{"formula": "Y2RuO6", "sg": "C2/c", "xc": "DFT-r2SCAN", "largest atomic moment [μB]": 0.78, "magnetisation [T]": 0.00, "lead of parallel spins over the best other order [meV per magnetic atom]": -16}
{"formula": "Hf4Zr3N", "sg": "Cmc21", "xc": "DFT-r2SCAN", "theoretical band gap [eV]": 0.00}
{"formula": "BeGaSiP3", "sg": "Cc", "xc": "r2SCAN+rVV10", "volume [Å³ per atom]": 17.7}
{"formula": "BaO", "sg": "Amm2", "xc": "an optimally tuned hybrid (PBE-based)", "tuned share of exact exchange at short range [%]": 23.9, "spread of the Wannier function that it's tuned on [Å²]": 2.06}
{"formula": "LiCdBi", "sg": "Pnma", "xc": "r2SCAN+D4", "volume [Å³ per atom]": 26.6}
{"formula": "MoC", "sg": "Amm2", "case": "(106)-oriented surface", "xc": "DFT-r2SCAN", "surface energy [J/m²]": 3.56}
{"formula": "Mo2Mn4Zn5Al2B2", "sg": "Cmmm", "xc": "DFT-r2SCAN", "shear modulus [GPa]": 76, "Young's modulus [GPa]": 189}
{"formula": "Li3MnO4", "sg": "Pmn21", "xc": "DFT-HSE06", "theoretical band gap [eV]": 3.98}